According to PBE+D3(BJ), Sn3HfS7Se [P3m1, no. 156] (at 3 GPa) has a lattice constant a of 3.629 Å, a lattice constant c of 22.16 Å, a density of 5.507 g/cm³, a mean distance to the nearest neighbour of 2.564 Å, a shortest distance from Sn to its first shell of neighbours of 2.561 Å and a longest distance from Sn to its first shell of neighbours of 2.661 Å. According to PBE, Ti2NbZrO8 [C222, no. 21] has a density of 4.384 g/cm³, a mean distance to the nearest neighbour of 1.995 Å, a lattice constant a of 5.551 Å, a lattice constant b of 10.03 Å, a lattice constant c of 5.548 Å and a mean distance from the Nb site to its 6 nearest neighbours of 2.002 Å.